Simulation summary

HSE run on monoclinic HfO2(001)/amorphous SiO2 stack, O atom (bonded to 2 Si at 1.58 to 1.69 Å with an angle of 123°; 2.4 Å from the defect's centre; 6.1 Å into the amorphous SiO2 from the interface) at an O vacancy (charge +2; 4.9 Å into the amorphous SiO2 from the interface) in a stack (remark: one small model of the interface) finished: q_IAO(O) in the ground state = -0.87 e
HSE run on ZrO2/SiO2 on a (001)-oriented silicon substrate, O atom (bonded to 2 Si at 1.64 Å with an angle of 149°; 1.6 Å from the defect's centre; at the Si/SiO2 interface at the channel's lower face) at a Si dangling bond (backed by two Si and one O) (charge 0; spin moment 1 μB; 0.5 Å into the Si from the Si/SiO2 interface at the channel's lower face) in a stack (remark: one small model of the interface) finished: q_IAO(O) in the ground state = -0.89 e
HSE run on Al2O3 on 4H-SiC(0001), O atom (bonded to 3 Al at 1.80 to 1.95 Å; 4.8 Å from the defect's centre; 4.0 Å into the amorphous Al2O3 from the interface at the C face (000-1) of 4H-SiC) at an O vacancy (charge -1; spin moment 1 μB; 1.8 Å into the amorphous Al2O3 from the interface at the C face (000-1) of 4H-SiC) in a stack (remark: one small model of the interface) finished: q_IAO(O) in the ground state = -0.87 e
HSE run on amorphous Al2O3 film on amorphous InGa3Zn2O8, added O atom (bonded to 1 O at 1.30 Å and 1 Al at 2.02 Å with an angle of 121°; 2.2 Å into the amorphous Al2O3 from the interface) at interstitial O (charge +1; spin moment 1 μB; 2.2 Å into the amorphous Al2O3 from the interface) in a stack (remark: one small model of the interface; includes a wider rearrangement of the stack) finished: q_IAO(O) in the ground state = -0.12 e
HSE run on nitrided SiO2 on Si0.75Ge0.25(110) strained to Si, O atom (bonded to 2 Si at 1.55 to 1.67 Å with an angle of 151°; 1.5 Å from the defect's centre; 5.6 Å into the amorphous SiO2 from the interface) at a Si dangling bond (backed by three O) (charge +1; 5.7 Å into the amorphous SiO2 from the interface) in a stack (remark: one small model of the interface) finished: q_IAO(O) in the ground state = -0.88 e
HSE run on SiO2/Si0.25Ge0.75(001) stack (unstrained substrate), O atom (bonded to 2 Si at 1.62 to 1.67 Å with an angle of 119°; 3.1 Å from the defect's centre; 0.4 Å into the amorphous SiO2 from the interface) at a Ge dangling bond (backed by two Si and one Ge) (charge 0; spin moment 1 μB; 1.4 Å into the Si0.25Ge0.75 from the interface) in a stack (remark: one small model of the interface; the alloy is an ordered stand-in) finished: q_IAO(O) in the ground state = -0.90 e
HSE run on HfO2/SiO2 on Si(001), added O atom (bonded to 2 Si at 1.62 Å with an angle of 162°; 3.5 Å into the Si from the Si/SiO2 interface at the channel's upper face) at interstitial O (charge 0; 3.5 Å into the Si from the Si/SiO2 interface at the channel's upper face) in a stack (remark: one small model of the interface) finished: q_IAO(O) in the ground state = -0.92 e
HSE run on a-SiO2/a-InGaZnO4 stack (model 2), O atom (bonded to 2 Ga at 1.96 to 2.09 Å, 1 Zn at 1.98 Å and 1 In at 2.08 Å; 2.5 Å from the defect's centre; 3.4 Å into the amorphous InGaZnO4 from the interface) at an O vacancy with 2 N in place of 2 O beside it (charge 0; 2.6 Å into the amorphous InGaZnO4 from the interface) in a stack (remark: one small model of the interface; includes a wider rearrangement of the stack; atoms move off their sites) finished: q_IAO(O) in the ground state = -0.90 e